Simulation summary

fluorinated silica glass (SiOF) at 7 at.% F (simulated as Si36F8O68), one NH3 molecule, at one cell's lowest site, centred 2.16 Å from the nearest atom of the undisturbed glass, closest contact H to F 2.01 Å by r2SCAN on r2SCAN+rVV10 geometries (remark: not checked against measurements; the glass is a bond-switching model) → ΔE_sol (free gas → dissolved state, negative if exothermic) -0.24 eV
reaction Ru(cyclo[C(CHCH3)CHCHCHCH])* → Ru* + cyclo[C(CHCH3)CHCHCHCH]* on Ru/Si-terminated CsCl-type RuSi(110) by r2SCAN+rVV10//rev-vdW-DF2 (remark: the same calculation in rev-vdW-DF2 missed its lab check) → ETS − EIS, with the adsorbed reactant as initial state 2.04 eV
bixbyite scandium oxide by RPBE//rev-vdW-DF2 (remark: on a k-mesh that can miss the band edges) → computed bandgap 4.0 eV [experimental value: band gap 6.0 eV (approximate)]
heavily yttrium-doped ZnO (P63mc, 6.25% of the zinc replaced, 2.6×10²¹ dopant atoms/cm³), periodic array of neutral dopants, at the undoped r2SCAN lattice, no spin-orbit coupling by r²SCAN (remark: not checked against measurements) → electron Fermi energy (EF − Ec) from the unperturbed host band structure at the same carrier concentration 1.769 eV, rigid-band density of states at the Fermi level of the undoped host at the same electron concentration 3.3e+21 per eV per cm³
glassy Ge2As3Se5 by PBEsol on r2SCAN+rVV10 cells (remark: a learned potential made the glass) → computed E_gap with localized tail states counted 1.06 eV
gas-phase dissociative electron attachment e⁻ + SiMe2(OH)2 → SiMe2(OH)⁻ + OH by CCSD(T)//ωB97X-D3(BJ) (remark: not checked against measurements) → thermodynamic threshold (T = 0 K) 4.80 eV
In-Ga-Zn oxide (amorphous, 2:3:1 metal atomic ratio), Ga atom (bonded to 4 O; 3.70 Å from the defect) at interstitial H (charge +1; as a hydroxyl; nearest metals Ga at 2.6 Å, Zn at 2.6 Å, Ga at 2.6 Å, Ga at 2.9 Å and Ga at 3.3 Å) by LAK on r2SCAN geometries (remark: such values missed their lab check; a learned potential made the glass) → C_Q(⁷¹Ga) -8.7 MHz
an O vacancy with added 2 H near the interface of amorphous HfO2 on amorphous InGaZn4O7, 2.7 Å into the amorphous InGaZn4O7 from interface 1 by r²SCAN (remark: one site in one model; includes a wider rearrangement of the stack; a lower structure may be missing; the passivant doesn't stay bonded at the defect; not checked against measurements) → interstitial-H binding energy (positive if bound) relative to 2 separate H_i 5.8 Å into amorphous InGaZn4O7, Fermi energy at the a-InGaZn4O7 VBM 1.08 eV, binding energy (positive if bound) relative to 2 separate atoms of interstitial H 5.8 Å into the amorphous InGaZn4O7, Fermi level at the CBM of amorphous InGaZn4O7 1.08 eV
tetragonal (P42/nmc) Hf0.5Zr0.5O2 with Ce on 6.25% of the cation sites, clamped to the polar phase's (001) plane at -3% biaxial strain, in its own lowest orientation, one quasi-random Hf15Zr15Ce2O64 cell by r2SCAN+rVV10 (remark: not checked against measurements) → average high-frequency dielectric constant ε∞ 5.06
non-crystalline HfO2 with 6.7 surface OH groups per square nanometer, reaction Hf(NMe2)4 → HfC8H24N4(H)* (in which the surface's O-H bond parts, with what it took from the surface in brackets; Hf(NMe2)4 = tetrakis(dimethylamido)hafnium) at a full inhibitor layer of methanethiol (bound by MeSH + OH* → CH3S* + H2O; 3.3 per nm²), 1.19 nm² cell, gas at 10 Pa by transition-state theory on r2SCAN+rVV10 (remark: not checked against measurements; from a constrained structure, not a true saddle; one patch of a glass that a learned potential made; the product can fall back, so it assumes a further step that takes 1 s; with estimated vibrations) → lg(r_net / s⁻¹) per site, competing pathways excluded, T = 150 °C -1.9, lg(r_net / s⁻¹) per site, competing pathways excluded, T = 250 °C -5.5, lg(r_net / s⁻¹) per site, competing pathways excluded, T = 350 °C -8.0
bare Ru(0001) surface, C atom (in C3H7Cl2Si; bonded to 3 H and C) of reacted Si(nPr)Cl3 (split into C3H7Cl2Si (on Ru) and Cl (on Ru)), coverage 0.99 per nm² by r2SCAN ΔSCF on r2SCAN+rVV10 geometries (remark: its lab check passed, but had no case like this; other products may be lower; the hole is probably overscreened in this small cell; a charge-transfer final state, so the main line may lie higher) → C 1s core-electron binding energy (CEBE) from EF on a scale anchored to one measured line 284.82 eV
isolated system of one neutral nickel atom and one neutral tantalum atom, lowest electronic state found, head-on collision, by centre-of-mass energy by scalar-relativistic PBE0 (remark: not checked against measurements; lacks spin-orbit coupling, which matters here) → minimum approach distance at an energy of 1 eV 1.701 Å, minimum approach distance at an energy of 3 eV 1.618 Å, minimum approach distance at an energy of 10 eV 1.461 Å, minimum approach distance at an energy of 30 eV 1.277 Å, minimum approach distance at an energy of 100 eV 1.053 Å
the reaction CCHCHCHCC* → CCCHCHCC* + H* on Mo(111) by r2SCAN+rVV10//rev-vdW-DF2 (remark: not checked against measurements) → surface reaction energy ΔE, each adsorbate in its own cell -0.60 eV
gas-phase ligand exchange MoH2Cp2 + Al(CH3)2Cl → MoHCp2Cl + AlH(CH3)2 by transition-state theory with Eckart tunneling on r2SCAN-D4//ωB97X-D3(BJ) (remark: not checked against measurements) → base-10 logarithm of the limiting high-pressure rate constant k∞ in cm³ molecule⁻¹ s⁻¹ at 100 °C -28.3, base-10 logarithm of the limiting high-pressure rate constant k∞ in cm³ molecule⁻¹ s⁻¹ at 200 °C -25.6, base-10 logarithm of the limiting high-pressure rate constant k∞ in cm³ molecule⁻¹ s⁻¹ at 300 °C -23.9, base-10 logarithm of the limiting high-pressure rate constant k∞ in cm³ molecule⁻¹ s⁻¹ at 400 °C -22.6
gaseous SnCl4(OH2), name: aquatetrachlorotin by binary-encounter-Bethe (BEB) theory on Hartree-Fock orbitals with an ωB97M-V threshold (remark: not checked against measurements) → peak total electron-impact ionisation cross-section 17.3 Å², electron energy at the peak of the ionisation cross section 72 eV
orthorhombic YPdAl, r2SCAN structure, axes b < a < c by r2SCAN + Boltzmann transport with a constant mean free path (remark: this method missed its lab check; the bands' parts of the mean Hall coefficient nearly cancel, so unequal scattering could change even its sign) → nH(295 K) from the magnitude of the mean Hall coefficient 4.02 ×10²² cm⁻³, μ_Hall/ℓ (T = 295 K, MFP ℓ in nm) 0.797 cm² V⁻¹ s⁻¹